First-principles data

diamond cubic Si (Fd-3m), interstitial N next to interstitial N, in its lowest form at each charge; r²SCAN; V_rel (q = 0) 13.4 Å3; minimum dE_f/dε over defect orientations for biaxial tensile strain in the (001) plane, charge state 0 -203 meV/%; (dE_f/dε_∥)_max over orientations, (001) biaxial strain, tension positive, q = 0 98 meV/%; rate of change of the formation energy with uniaxial-stress tensile strain along [110], q = 0, lowest value over orientations -155 meV/%; highest slope of formation energy vs. tensile strain among defect orientations, uniaxial stress along [110], charge 0 83 meV/%